With DFT-PBEsol, we obtain for a native Sc interstitial in AlSc (Pm-3m) (with one Al atom displaced off-site) (remark: may depend on the cell's size; it's magnetic in only some functionals) a local magnetic moment of the Sc defect atom, positive when parallel to the cell's total moment of 0.00 μ_B.